Calculated properties

According to PBEsol+DMFT, an As-on-S substitution (As_S) (site 6 of 7) in ordered WVS3.5Se0.5 (P3m1) (site fraction 1/21) has a maximum long-time d-shell magnetic moment in the paramagnetic phase of 0.563 Bohr magnetons and a max. instantaneous d moment of 1.853 Bohr magnetons.
According to PBEsol+DMFT, P substituting for N in LaRh2Si2N (I4/mmm) (1 in 5) has a maximum long-time d-shell magnetic moment in the paramagnetic phase of 0.044 Bohr magnetons and a max. instantaneous d moment of 1.164 Bohr magnetons.
According to PBEsol+DMFT, Rb2CrF5 (P4/mmm) has a maximum long-time d-shell magnetic moment in the paramagnetic phase of 2.924 Bohr magnetons and a max. instantaneous d moment of 3.009 Bohr magnetons.
According to PBEsol+DMFT, a H-on-O substitution (H_O) (2-fold site) in palmierite-type Ba3Nb2O8 (R-3m) (site fraction 1/16) has a maximum long-time d-shell magnetic moment in the paramagnetic phase of 0.724 Bohr magnetons and a max. instantaneous d moment of 1.558 Bohr magnetons.
According to PBEsol+DMFT, Ba2Nb5O9 (P4/mmm) has a maximum long-time d-shell magnetic moment in the paramagnetic phase of 0.147 Bohr magnetons and a max. instantaneous d moment of 1.551 Bohr magnetons.
According to PBEsol+DMFT, P substituting for S (site 4 of 4) in VSn3S4Te4 (P3m1) (1 in 12) (remark: doubtful: the cells may differ in a second way, such as a distortion that only some of them made, so their differences needn't come from the stated change) has a maximum long-time d-shell magnetic moment in the paramagnetic phase of 1.243 Bohr magnetons and a max. instantaneous d moment of 2.171 Bohr magnetons.
At the PBEsol+DMFT level, a (110)-oriented Heusler MnRu2Ga surface (4.2 Å thick film) (remark: not the ground state) shows a maximum long-time d-shell magnetic moment in the paramagnetic phase of 3.755 Bohr magnetons and a max. instantaneous d moment of 3.890 Bohr magnetons.
According to PBEsol+DMFT, Pb substituting for Ag in Ag3VS3Se (R3m) (1 in 12) has a maximum long-time d-shell magnetic moment in the paramagnetic phase of 1.323 Bohr magnetons and a max. instantaneous d moment of 2.046 Bohr magnetons.
At the PBEsol+DMFT level, a neutral O vacancy defect (Vac_O) (1-fold site) in CaNi2P2O8 (R-3) (52-atom host supercell) shows a maximum long-time d-shell magnetic moment in the paramagnetic phase of 1.884 Bohr magnetons and a max. instantaneous d moment of 1.915 Bohr magnetons.
At the PBEsol+DMFT level, a Rb-on-Ba substitution (Rb_Ba) (site 1 of 2) in six-layer hexagonal barium ruthenium trioxide (site fraction 1/6) shows a maximum long-time d-shell magnetic moment in the paramagnetic phase of 1.431 Bohr magnetons and a max. instantaneous d moment of 2.085 Bohr magnetons.
At the PBEsol+DMFT level, a neutral Ni vacancy defect (Vac_Ni) (next to 12 Ni) in TaNi7 (Fm-3m) (32-atom host supercell) shows a maximum long-time d-shell magnetic moment in the paramagnetic phase of 0.439 Bohr magnetons and a max. instantaneous d moment of 1.056 Bohr magnetons.
According to PBEsol+DMFT, a (010)-oriented Co5Pt6Cu surface (Cmmm) (5.7 Å thick film) has a maximum long-time d-shell magnetic moment in the paramagnetic phase of 1.871 Bohr magnetons and a max. instantaneous d moment of 2.002 Bohr magnetons.
According to PBEsol+DMFT, a K-on-vanadium substitution (K_V) in CsCl-type VRu (site fraction 1/16) has a maximum long-time d-shell magnetic moment in the paramagnetic phase of 0.500 Bohr magnetons and a max. instantaneous d moment of 1.921 Bohr magnetons.
According to PBEsol+DMFT, Sc substituting for Ti in Ti4As3 (I-43d) (1 in 16) has a maximum long-time d-shell magnetic moment in the paramagnetic phase of 0.205 Bohr magnetons and a max. instantaneous d moment of 1.662 Bohr magnetons.
At the PBEsol+DMFT level, VTaO4 (P2/c) shows a maximum long-time d-shell magnetic moment in the paramagnetic phase of 1.944 Bohr magnetons and a max. instantaneous d moment of 2.145 Bohr magnetons.
At the PBEsol+DMFT level, L12 TiPd3 shows a maximum long-time d-shell magnetic moment in the paramagnetic phase of 0.192 Bohr magnetons and a max. instantaneous d moment of 1.602 Bohr magnetons.
According to PBEsol+DMFT, ordered Ni5SiSe0.5S1.5 (Amm2) has a maximum long-time d-shell magnetic moment in the paramagnetic phase of 0.087 Bohr magnetons, a max. instantaneous d moment of 1.030 Bohr magnetons and a quasiparticle mass enhancement of 1.327.
At the PBEsol+DMFT level, a S-on-O substitution (S_O) (site 3 of 4) in K6CuSi2O8 (P-1) (dopant: S, 6.25%) shows a maximum long-time d-shell magnetic moment in the paramagnetic phase of 0.817 Bohr magnetons and a max. instantaneous d moment of 0.926 Bohr magnetons.
At the PBEsol+DMFT level, TiPtNiZn (I-4m2) shows a maximum long-time d-shell magnetic moment in the paramagnetic phase of 0.121 Bohr magnetons, a max. instantaneous d moment of 1.622 Bohr magnetons and a quasiparticle mass enhancement of 1.266.
At the PBEsol+DMFT level, ScTiAl6 (P4/mmm) shows a maximum long-time d-shell magnetic moment in the paramagnetic phase of 0.151 Bohr magnetons and a max. instantaneous d moment of 1.654 Bohr magnetons.
At the PBEsol+DMFT level, Ti6Ga2As (P-62m) shows a maximum long-time d-shell magnetic moment in the paramagnetic phase of 0.177 Bohr magnetons, a max. instantaneous d moment of 1.657 Bohr magnetons and a quasiparticle mass enhancement of 1.222.
At the PBEsol+DMFT level, Be4FeSi (F-43m) shows a maximum long-time d-shell magnetic moment in the paramagnetic phase of 0.000 Bohr magnetons and a max. instantaneous d moment of 1.560 Bohr magnetons.
At the PBEsol+DMFT level, ordered ScVGe0.5Si0.5 (P4mm) shows a maximum long-time d-shell magnetic moment in the paramagnetic phase of 0.280 Bohr magnetons and a max. instantaneous d moment of 1.883 Bohr magnetons.
At the PBEsol+DMFT level, Zr2RhPt3Si4 (P-4m2) shows a maximum long-time d-shell magnetic moment in the paramagnetic phase of 0.062 Bohr magnetons and a max. instantaneous d moment of 1.185 Bohr magnetons.